Computed values

| Crystal | Space group | Functional | Formation energy from the elements [eV per atom] |
|---|---|---|---|
| Ag₂CuFeO₄ | P2/m | r2SCAN+U | -0.87 |